With DFT-HSE06, we obtain for ordered SnSe$_{1.5}$S$_{0.5}$ in No. 31 a calculated layer band gap of 1.53 eV.
Calculations on the (0001) face of Mg$_2$B in No. 164 (terminated by Mg over Mg and 2 B) with DFT-r2SCAN yield a surface energy of 0.67 J/m².
Calculations on the point defect $\mathrm{Vac_{Mg}}$ in Mg$_2$ZnO$_3$ in No. 164 with r2SCAN with HSE06 band edges yield a unpaired electrons (charge -1) of 1 and a unpaired electrons (charge -2) of 0.00.
With DFT-r2SCAN, we obtain for the (100) face of BaCuN in No. 15 (terminated by Ba over N) a work function of 1.78 eV.
Calculations on $\mathrm{Mg_{i}}$ migration in wurtzite BeO in No. 186 (2+ charge state) with DFT-HSE06 (remark: In r2SCAN a form with the displaced host atom further from the guest, or the host further rearranged, lies up to 0.2 eV below the lowest compact form) yield a migration barrier (within the (0 0 1) plane) of 1.07 eV.
Calculations on the point defect $\mathrm{Vac_{Te}}^{0}$ in BiSb$_2$Te$_3$ in No. 164 (Wyckoff 2d, x = 1/3, y = 2/3, z = 0.06, tellurium-rich growth) with r2SCAN+rVV10 yield a unrelaxed formation energy of 1.78 eV and a change of net moment of 0.0 μB.
With DFT-HSE06, we obtain for the (100) face of Ba$_3$In$_2$(PO$_4$)$_4$ in No. 14 (terminated by O (out of PO) over O, P (out of PO) and O, from the bulk band edges) an electron affinity of 3.95 eV.
With r2SCAN with HSE06 band edges, we obtain for the point defect $\mathrm{Vac_{Be}}$ in ordered BeSn$_{0.5}$Ge$_{0.5}$P$_2$ in No. 82 (2c site (0, 0.5, 0.25), most favorable growth conditions for this defect) (remark: further charges may be stable) a formation energy with Fermi level in mid gap of 2.30 eV.
Calculations on the point defect $\mathrm{F_{Se}}$ in MoSeS in No. 164 with r2SCAN+rVV10 with HSE06 band edges yield a transition level above valence band (+1/0) of 0.40 eV, a transition level below conduction band (+1/0) of 0.89 eV, a transition level above valence band (0/-1) of 1.20 eV and a transition level below conduction band (0/-1) of 0.10 eV.
Calculations on the point defect $\mathrm{F_{O}}$ in SrVO$_2$(SeO$_3$)F in No. 61 (8c site (0.05, 0.02, 0.37), most favorable growth conditions for this defect) with r2SCAN with HSE06 band edges yield a formation energy with Fermi level at valence band top (charge +1) of -2.01 eV, a formation energy with Fermi level at valence band top (charge 0) of 0.09 eV and a formation energy with Fermi level at valence band top (charge -1) of 4.72 eV.
With DFT-r2SCAN, we obtain for the (111) face of Zn$_2$Ge$_3$O$_8$ in No. 12 (terminated by O over GeO) a filled surface states above valence top of 0.14 eV and a tensile surface stress averaged over directions of -0.3 N/m.
With r2SCAN+rVV10 with HSE06 band edges, we obtain for fluorine at the tellurium position in SnHgAg₂Te₂S₂ in C2 (in the growth that favours it most) a formation energy with Fermi level in mid gap of 0.86 eV.